First-principles data

[r²SCAN] an O vacancy with added S near the interface of amorphous HfO2 on amorphous In2O3, 0.6 Å into the amorphous In2O3 from interface 1 (remark: one site in one model; shallow levels aren't counted; the passivant doesn't stay bonded at the defect; includes a wider rearrangement of the stack): most stable defect charge state with the Fermi energy at the amorphous In2O3 valence-band edge = 4 e, stable defect charge for the Fermi level at the bottom of the conduction band of amorphous In2O3 = 0.00 e